Within r²SCAN-D4//ωB97X-D3(BJ), the gas-phase ion-pair formation e⁻ + TaF5(CO) → TaF4(CO)⁺ + F⁻ + e⁻ (remark: not checked against measurements) is found to have a thermochemical threshold energy at 0 K of 9.94 eV.